formula, space group, case, theory, remark, result, expt.
orthorhombic Th(CN₂)₂, Fddd, temperature: 300, Boltzmann equation in the hybrid HSE06, -, "mean lattice thermal conductivity in HSE06 at 300 K 7.82 W/(m K); lattice thermal conductivity in its worst direction at 300 K by the Boltzmann equation in HSE06 6.38 W/(m K); ratio of the best direction's lattice thermal conductivity to the worst's at 300 K by the Boltzmann equation in HSE06 1.35; mean width of the phonons, as a share of their frequency, in HSE06 at 300 K 1.8 %; share of the lattice thermal conductivity that is tunnelling between modes at 300 K by the Boltzmann equation in HSE06 6.77 %", -
orthorhombic Co₂O₃ (cobalt(III) oxide), Pbcn, temperature: 300, Boltzmann equation in the hybrid HSE06, -, "mean lattice thermal conductivity in HSE06 at 300 K 65.2 W/(m K); lattice thermal conductivity in its worst direction at 300 K by the Boltzmann equation in HSE06 53.23 W/(m K); ratio of the best direction's lattice thermal conductivity to the worst's at 300 K by the Boltzmann equation in HSE06 1.35; mean width of the phonons, as a share of their frequency, at 300 K by the Boltzmann equation in HSE06 0.35 %; share of the lattice thermal conductivity that is tunnelling between modes at 300 K by the Boltzmann equation in HSE06 0.51 %", -
triclinic CuOsF₆, P1̄, temperature: 300, Boltzmann equation in the hybrid HSE06, without scattering by spins, mean lattice thermal conductivity in HSE06 at 300 K 3.9 W/(m K); lattice thermal conductivity in its worst direction at 300 K by the Boltzmann equation in HSE06 1.46 W/(m K); ratio of the best direction's lattice thermal conductivity to the worst's at 300 K by the Boltzmann equation in HSE06 4.04, -
monoclinic Pb₃Cu₈ZnO₈, P2, temperature: 300, Boltzmann equation in the hybrid HSE06, -, "mean lattice thermal conductivity in HSE06 at 300 K 2.79 W/(m K); lattice thermal conductivity in its worst direction at 300 K by the Boltzmann equation in HSE06 2.31 W/(m K); ratio of the best direction's lattice thermal conductivity to the worst's at 300 K by the Boltzmann equation in HSE06 1.45; mean width of the phonons, as a share of their frequency, at 300 K by the Boltzmann equation in HSE06 2.07 %; share of the lattice thermal conductivity that is tunnelling between modes at 300 K by the Boltzmann equation in HSE06 8.78 %", -
tetragonal LiYF₄ (YLF), P4/nbm, temperature: 300, Boltzmann equation in the hybrid HSE06, -, "mean lattice thermal conductivity in HSE06 at 300 K 7.4 W/(m K); lattice thermal conductivity in its worst direction at 300 K by the Boltzmann equation in HSE06 4.45 W/(m K); ratio of the best direction's lattice thermal conductivity to the worst's at 300 K by the Boltzmann equation in HSE06 1.98; mean width of the phonons, as a share of their frequency, at 300 K by the Boltzmann equation in HSE06 2.70 %; share of the lattice thermal conductivity that is tunnelling between modes at 300 K by the Boltzmann equation in HSE06 7.00 %", LiYF4 (I41/a): thermal conductivity = 6 W/(m K) (single crystal)
4H-zinc sulfide, -, temperature: 300, Boltzmann equation in the hybrid HSE06, -, "mean lattice thermal conductivity in HSE06 at 300 K 30.7 W/(m K); lattice thermal conductivity in its worst direction at 300 K by the Boltzmann equation in HSE06 29.82 W/(m K); ratio of the best direction's lattice thermal conductivity to the worst's at 300 K by the Boltzmann equation in HSE06 1.04; mean width of the phonons, as a share of their frequency, at 300 K by the Boltzmann equation in HSE06 1.91 %; share of the lattice thermal conductivity that is tunnelling between modes at 300 K by the Boltzmann equation in HSE06 0.55 %", "ZnS (phase not stated): thermal conductivity = 27 W/(m K) (polycrystal, CVD, multispectral grade)"
monoclinic La₃YW₄B₁₆, Pm, temperature: 300, Boltzmann equation in the hybrid HSE06, -, "mean lattice thermal conductivity in HSE06 at 300 K 35.7 W/(m K); lattice thermal conductivity in its worst direction at 300 K by the Boltzmann equation in HSE06 25.32 W/(m K); ratio of the best direction's lattice thermal conductivity to the worst's at 300 K by the Boltzmann equation in HSE06 2.00; mean width of the phonons, as a share of their frequency, at 300 K by the Boltzmann equation in HSE06 0.39 %; share of the lattice thermal conductivity that is tunnelling between modes at 300 K by the Boltzmann equation in HSE06 0.55 %", -
B3 beryllium sulfide, -, temperature: 300, Boltzmann equation in the hybrid HSE06, -, "mean lattice thermal conductivity in HSE06 at 300 K 169.0 W/(m K); lattice thermal conductivity in its worst direction at 300 K by the Boltzmann equation in HSE06 168.82 W/(m K); ratio of the best direction's lattice thermal conductivity to the worst's at 300 K by the Boltzmann equation in HSE06 1.00; mean width of the phonons, as a share of their frequency, at 300 K by the Boltzmann equation in HSE06 0.30 %; share of the lattice thermal conductivity that is tunnelling between modes at 300 K by the Boltzmann equation in HSE06 0.48 %", -